Task: estimate the PBE result for a (0001) slab of titanium selenide TiSe2 (#164).
Answer: surface energy 0.0 J/m^2

Q: What does VASP (PBEsol with hybrid band edges) give for Ga-doped (10^20 cm⁻³) SiGe with x_Ge = 35% and a growth temperature of 700 °C (remark: in holes, at the solubility limit)?
A: The log₁₀ of the upper limit on doping in cm⁻³ is 19.61.